Calculated properties

Within WC, IrRuNi2Cu4Al8 [No. 71] is found to have a density of states within about 0.4 eV of the Fermi energy of 0.366 states/eV per atom.
Ni on the Cu site (NiCu) (next to 4 Al and 4 Cu) in β1-Cu3Al (substitution level 1/24) was studied in DFT-LDA (remark: doubtful: the k-mesh, or the interpolation on it, may be too coarse), where its density of states within about 0.4 eV of the Fermi energy equals 0.273 states/eV per atom.
A neutral C vacancy in Ti3C2Si [P63/mmc] (48-atom cell) was studied in GGA-PBEsol, where its density of states within about 0.4 eV of the Fermi energy equals 0.345 states/eV per atom.
Neutral interstitial N (N_i) in ZrNbN2 [No. 187] (supercell of 36 atoms) was studied in GGA-PBE, where its density of states within about 0.4 eV of the Fermi energy equals 0.342 states/eV per atom.
Within GGA-PBE, Ti2IrPdSi4 [Pm] is found to have a density of states within about 0.4 eV of the Fermi energy of 0.466 states/eV per atom.
Within GGA-PBE, MoRe3S4Te4 [No. 160] (remark: doubtful) is found to have a density of states within about 0.4 eV of the Fermi energy of 0.254 states/eV per atom.
Within r²SCAN, Li on the Au site (LiAu) in β-Ti3Au [No. 223] (substitution level 1/8) is found to have a density of states within about 0.4 eV of the Fermi energy of 1.056 states/eV per atom.
P on the Sn site (PSn) in ordered Sn0.125Ge0.625Si0.25 [No. 156] (substitution level 1/4) was studied in vdW-DF-cx, where its density of states within about 0.4 eV of the Fermi energy equals 0.127 states/eV per atom.
Within DFT-LDA, ZrScHg6 [P-6m2] is found to have a density of states within about 0.4 eV of the Fermi energy of 0.548 states/eV per atom.
Al on the B site (AlB) in lanthanum hexaboride [No. 221] (doped with 8.33% aluminum) was studied in MS2, where its density of states within about 0.4 eV of the Fermi energy equals 0.141 states/eV per atom.
ScTaGe2Te2 [No. 99] was studied in GGA-PBE, where its density of states within about 0.4 eV of the Fermi energy equals 0.300 states/eV per atom.
MgZn2Si2GeP6 [Cm] was studied in r²SCAN (remark: doubtful: the average over energy may be far from the value at the Fermi level itself, and can even change the other way), where its density of states within about 0.4 eV of the Fermi energy equals 0.172 states/eV per atom.
Mo on the Pd site (MoPd) in merenskyite (palladium ditelluride) (doped with 25% molybdenum and biaxially strained by -1% in the (0001) plane) was studied in r2SCAN+rVV10, where its density of states within about 0.4 eV of the Fermi energy equals 0.546 states/eV per atom.
ZrTa2C3 [No. 164] was studied in PW91, where its density of states within about 0.4 eV of the Fermi energy equals 0.296 states/eV per atom.
Within GGA-PBE, B20 NiSi [P213] is found to have a density of states within about 0.4 eV of the Fermi energy of 0.365 states/eV per atom.
The neutral C vacancy (VC) in lanthanum nickel borocarbide [No. 139] (supercell of 30 atoms) was studied in GGA-PBE, where its density of states within about 0.4 eV of the Fermi energy equals 0.437 states/eV per atom.
Within GGA-PBE, TiMoN2 [No. 164] (at a (0001) biaxial strain of +0.5%) is found to have a density of states within about 0.4 eV of the Fermi energy of 0.382 states/eV per atom.
Experimentally, Ni3Fe (Pm-3m) has an ordered moment of 2.97 μB (Cu3Au type (L1_2), for Fe, 298 K, neutron diffraction and magnetization). L12 Ni3Fe [Pm-3m] was studied in RPBE, where its density of states within about 0.4 eV of the Fermi energy equals 0.795 states/eV per atom, its spin polarization ratio near the Fermi energy equals -60.32 % and its maximum local spin moment equals 2.994 μ_B.
Within PBE+D3, Sn3S4TeSe [No. 156] is found to have a density of states within about 0.4 eV of the Fermi energy of 0.201 states/eV per atom and a mixing energy relative to Sn3S4Se2 and Sn3S4Te2 in the P3m1 structure of 1.280 meV/atom.
Ga substituting for Al in CoAl2 [P-3m1] (12.5% Ga) was studied in DFT-LDA, where its density of states within about 0.4 eV of the Fermi energy equals 0.694 states/eV per atom, its spin polarization ratio near the Fermi energy equals -5.24 %, its net spin magnetisation per cell equals 0.813 μ_B and its maximum local spin moment equals 0.229 μ_B.
Within r2SCAN+SOC, WSiC2 [No. 160] is found to have a density of states within about 0.4 eV of the Fermi energy of 0.365 states/eV per atom.
Within optB88-vdW, Cl on the S site (ClS) (site 3 of 3) in TaWS3Te [No. 156] (doped with 8.33% chlorine) is found to have a density of states within about 0.4 eV of the Fermi energy of 0.301 states/eV per atom.
As substituting for Si in tetragonal WSi2 [I4/mmm] (25% As) was studied in GGA-PBEsol, where its density of states within about 0.4 eV of the Fermi energy equals 0.271 states/eV per atom.
ordered LiInTa0.5Nb1.5N4 [No. 21] was studied in r²SCAN (remark: doubtful: the average over energy may be far from the value at the Fermi level itself, and can even change the other way), where its density of states within about 0.4 eV of the Fermi energy equals 0.249 states/eV per atom.
Sb substituting for Ta in TaNbVN3 [P3m1] (1 in 4) was studied in revTPSS, where its density of states within about 0.4 eV of the Fermi energy equals 0.101 states/eV per atom.
SrAg2Ga [R-3m] was studied in r²SCAN (remark: doubtful), where its density of states within about 0.4 eV of the Fermi energy equals 0.431 states/eV per atom.
Neutral interstitial Hf (Hf_i) in ordered HfS0.5SeTe0.5 [No. 156] (supercell of 24 atoms) was studied in PBE+D3(BJ), where its density of states within about 0.4 eV of the Fermi energy equals 0.320 states/eV per atom.
Sn substituting for In in LuPdIn [P-62m] (16.7% Sn) was studied in GGA-PBEsol, where its density of states within about 0.4 eV of the Fermi energy equals 0.513 states/eV per atom.
Within GGA-PBE, Pt on the Cu site (PtCu) in Co2NiCu [No. 25] (doped with 25% platinum) is found to have a density of states within about 0.4 eV of the Fermi energy of 1.096 states/eV per atom, a spin polarization ratio near the Fermi energy of -67.43 %, a net spin magnetisation per cell of 15.96 μ_B and a maximum local spin moment of 1.684 μ_B.
Within GGA-PBEsol, As on the Ge site (AsGe) in Y4Ge3 [No. 220] (doped with 16.7% arsenic) is found to have a density of states within about 0.4 eV of the Fermi energy of 0.591 states/eV per atom.
Within r²SCAN, F substituting for O (site 2 of 2) in Ru2O3 [C2/c] (4.17% F) is found to have a density of states within about 0.4 eV of the Fermi energy of 0.373 states/eV per atom.
Within r²SCAN, neutral antisite La on the Ga sublattice (LaGa) in La2GaAl2As [No. 44] (supercell of 30 atoms) is found to have a density of states within about 0.4 eV of the Fermi energy of 0.404 states/eV per atom.